Simulation summary

Hg2Te3Zn in Imm2, #44, (010)-oriented surface, film thickness 13.8 Å / DFT-PBE / surface energy: 0.11 J/m²
rock-salt ZrN in Fm-3m, (001) surface, 13.7 Å film / r2SCAN+SOC / surface energy: 1.55 J/m²